Calculated properties

- Ba4AgAu in C2/c: r2SCAN+rVV10 DOS at the Fermi level 0.84 per eV per atom, bare Sommerfeld coefficient 11.82 mJ/(mol K²)
- Ba$_{4}$RhO in P2/m: r2SCAN+rVV10 DOS at the Fermi level 0.42 per eV per atom, bare Sommerfeld coefficient 6.00 mJ/(mol K²)
- YB in R$\bar{3}$m: r2SCAN+rVV10 DOS at the Fermi level 0.64 per eV per atom, bare Sommerfeld coefficient 3.02 mJ/(mol K²)
- La$_{2}$Ir in Cmc2$_{1}$: r2SCAN DOS at the Fermi level 0.63 per eV per atom, bare Sommerfeld coefficient 4.41 mJ/(mol K²)
- La$_{3}$NiSi$_{2}$ in Pnma: r2SCAN DOS at the Fermi level 0.30 per eV per atom, bare Sommerfeld coefficient 4.26 mJ/(mol K²)
- CuCr$_{4}$RhSe$_{8}$ in F$\bar{4}$3m: r2SCAN DOS at the Fermi level 0.29 per eV per atom, bare Sommerfeld coefficient 9.4 mJ/(mol K²)
- La4PdPt in P4/mcc: r2SCAN DOS at the Fermi level 0.94 per eV per atom, bare Sommerfeld coefficient 13.26 mJ/(mol K²)